We ran TM on Rb4AlIn5 in I4mm (remark: doubtful: it includes the strain energy of another functional's geometry) and found that its formation energy referenced to the I4/mmm phases of Rb2In3 and Rb2Al3 is 27.03 meV/atom.